GGA-PBEsol run on WC (space group P6_3mc), (0001) biaxial strain, ε = +1% finished: calculated energy band gap = 0.00 eV; vs experiment: unstrained WC (P-6m2): band gap 0 eV (a metal, no gap)
GGA-PBEsol run on PbCdTe2 (space group Fd-3m) finished: ρ_calc = 7.933 g/cm³, mean nearest-neighbour distance = 3.066 angstrom, length of lattice vector a = 12.44 angstrom